First-principles data

Formula	Space group	Method	Crystal density [g/cm^3]	ΔE vs. competing phases [meV atom⁻¹]	Cohesive energy per atom [eV atom⁻¹]	DOS(EF) [per eV per atom]
La2NI2	R-3m	r2SCAN+rVV10	6.14	155	4.85	0.41